DFT results

With r2SCAN meta-GGA, we obtain for an O atom (neighbours Ga at 1.88 Å (which has 4 O), Zn at 2.03 Å (4 O), In at 2.24 Å (5 O), In at 2.30 Å (5 O); 3.74 Å from the defect) at an O vacancy holding two H (charge +1; as H2; the missing O was bonded to 2 In and 1 Ga; nearest metals In at 2.1 Å, Ga at 2.3 Å, In at 3.0 Å, Ga at 3.7 Å and Ga at 3.8 Å) in InGaZnO4 in the amorphous state (remark: not checked against measurements; a learned potential made the glass; it may ionize in a larger cell; this form is never the stable one in HSE06) a contact hyperfine parameter for O-17 of -68.5 MHz, a principal ¹⁷O hyperfine coupling constant of smallest magnitude of -63.0 MHz, a ¹⁷O hyperfine tensor eigenvalue of second-largest magnitude of -63.1 MHz and a ¹⁷O hyperfine principal value (largest in magnitude) of -79.5 MHz.